Computed values

Crystal & Space group & System & Method & Strain normal to the (0001) plane [%] \\
\hline
AgCuAl2 & P-6m2 & -1.5% biaxial strain in the (0001) plane & PBEsol & 0.889 \\
ordered Sn0.4Ge0.2Si0.4 & R3m & +2% biaxial strain in the (0001) plane & PBEsol & -0.887 \\
1T-HfSe2 & P-3m1 & -4.5% biaxial strain in the (0001) plane & PBE+D3(BJ) & 1.839 \\
Zr2Nb6C3N5 & P3m1 & -1.5% biaxial strain in the (0001) plane & PBE & 0.842 \\
ordered MoSe1.5Te0.5 & P3m1 & -1% biaxial strain in the (0001) plane & PBE+D3(BJ) & 0.424 \\
2H-WTe2 & - & -4.5% biaxial strain in the (0001) plane & rev-vdW-DF2 & 2.373 \\
ordered Ge1.5Si1.5N4 & R3 & -4.5% biaxial strain in the (0001) plane & PBEsol & 2.530 \\
wurtzite SnC & P6_3mc & +0.75% biaxial strain in the (0001) plane & PBE & -0.231 \\
LiAlPI & P6_3mc & +2% biaxial strain in the (0001) plane & PBEsol & -0.756 \\
MoN & P6_3/mmc & +1% biaxial strain in the (0001) plane & LDA & -0.564 \\
ordered W0.5Mo0.5Se0.75Te1.25 & P3m1 & +0.8% biaxial strain in the (0001) plane & rev-vdW-DF2 & -0.383 \\
Cd6S3Se2Te & P3m1 & +0.75% biaxial strain in the (0001) plane & PBE & -0.656 \\
Tl2As2SnS6 & P-3 & +1.2% biaxial strain in the (0001) plane & r²SCAN & -0.815 \\
TiMoN2 & P6_3/mmc & -1% biaxial strain in the (0001) plane & LDA & 0.469 \\
LaIr3GeSi & P6/mmm & -1.5% biaxial strain in the (0001) plane & PBEsol & 1.016 \\
ordered Al1.5Ga0.5O3 & R3 & +2% biaxial strain in the (0001) plane & PBEsol & -1.109 \\
Hf3V2Se10 & P-3m1 & +1.5% biaxial strain in the (0001) plane & PBE+D3(BJ) & -0.671 \\
ordered In0.25Ga0.75Se0.5S0.5 & P3m1 & +3.6% biaxial strain in the (0001) plane & PBE+D3(BJ) & -2.225 \\
Sc4IrPtGa2 & R-3m & -0.8% biaxial strain in the (0001) plane & PBEsol & 0.645 \\
VSSe & P-6m2 & +2% biaxial strain in the (0001) plane & PBE+D3(BJ) & -0.866 \\
GaAlPSb & R3m & -0.75% biaxial strain in the (0001) plane & PBEsol & 0.373 \\
La2FeAlO6 & R-3 & -3% biaxial strain in the (0001) plane & PBEsol & 2.337 \\
ordered In0.5Al0.5P0.75As0.25 & R3m & -1.2% biaxial strain in the (0001) plane & PBE & 0.647 \\
rhombohedral KNbO3 & R3m & +1% biaxial strain in the (0001) plane & PBE & -0.411 \\